Computed values

- amorphous InGaZnO4 generated with a cooling rate of 270 K/ps, Zn atom (neighbours O at 1.94, 2.07 and 2.08 Å; nearest metal In at 2.82 Å; 1.66 Å from the defect) with the most spin in its sphere at an O vacancy with one H 3.0 Å away (charge 0; as H on metal; the missing O was bonded to 1 In, 1 Ga and 1 Zn; the metals nearest to the vacant site are Zn at 1.7 Å, In at 2.1 Å, Ga at 2.5 Å, Zn at 3.2 Å and Zn at 3.5 Å): LAK on r²SCAN geometries (remark: a learned potential made the glass; this form is never the stable one in HSE06) atomic s spin population ρs in the PAW sphere 0.093 electrons, p-electron spin moment of the atom within its PAW sphere 0.065 electrons, d-projected spin population within the atomic PAW sphere -0.002 electrons